Computed values

* Ti2TaGe2 (P4/mbm): PET-OMAD-S (machine-learned potential) c44 97.56 GPa, Hill-averaged Poisson ratio 0.252, longitudinal sound velocity vl (polycrystalline) 5.518 km s⁻¹, vt (polycrystal) 3.179 km s⁻¹, Debye characteristic temperature from elastic data 420.1 K
* Hf2Ni2Si3 (P21/m): HSE06 D(E) averaged from about 0.4 eV below to about 0.4 eV above EF 0.270 states/eV per atom
* MgBi2 (No. 12), neutral bismuth vacancy (V(Bi)) (12-fold site), 36-atom simulation cell, Bi-rich chemical potentials: rev-vdW-DF2 (remark: doubtful: it includes the strain energy of another functional's geometry) formation energy 0.53 eV
* Fe3Pt2Ni (No. 12), (100) face, d_slab = 12.8 Å: GAM D(E) averaged from about 0.2 eV below to about 0.2 eV above EF 0.795 states/eV per atom, spin polarization around the Fermi energy -65.71 %, highest spin moment of any atom 3.065 μ_B
* CdHgOSe (No. 29), (100) face, d_slab = 10.0 Å: r2SCAN E_surf 0.37 J/m2
* Ag2Al (No. 11), (010) face, d_slab = 10.4 Å: HSE06 vacuum work function 4.05 eV
* NbVMn2, (110)-oriented film, slab thickness of about 10 Å: r2SCAN vacuum work function 4.65 eV
* CuAgHgSnS2Se2 (No. 1): HSE06 (remark: doubtful: it includes the strain energy of another functional's geometry) Cu2HgSnS2Se2–Ag2HgSnS2Se2 mixing energy (P1 endmembers as reference) 7.072 meV per atom
* Co8Cu (No. 139): MEAM (force field) (remark: without LO-TO splitting) highest phonon wavenumber at q = 0 (without LO–TO splitting) 252 cm⁻¹
* Ag8In (I4/mmm), (100) surface, 17.3 Å film: PBEsol vacuum work function 4.26 eV
* NiCuC4N4, neutral C-on-N antisite in a sheet, 20-atom cell: N12-SX theoretical energy of the lowest unoccupied state relative to the highest occupied state 1.659 eV, total magnetic moment per cell 1 μ_B, highest spin moment of any atom 0.724 μ_B
* Ti3Pt2PdZn2Al (No. 38), (010) face, d_slab = 12.8 Å: r2SCAN mean nearest-neighbor separation 2.613 Å, slab thickness between the outermost nuclei 11.08 Å, smallest interatomic separation 2.523 Å
* Hf3TiN4 (C2/m), neutral Hf vacancy (site 3 of 4), 48-atom cell, from the pure elements: r2SCAN formation energy 2.12 eV
* Hf4SbAsP2 (No. 187), (11-20) face, d_slab = 9.3 Å: r2SCAN D(E) averaged from about 0.2 eV below to about 0.2 eV above EF 0.376 states/eV per atom
* K2CdGeSe4 (No. 121): PBEsol lowest optical-branch frequency at the BZ center (negative for an imaginary mode) 56.92 cm⁻¹
* Mg2HgZnTe4 (P-4m2): HSE06 theoretical maximum bandgap in the neighbourhood of the Fermi energy 1.808 eV, theoretical energy of the lowest unoccupied state relative to the highest occupied state 1.808 eV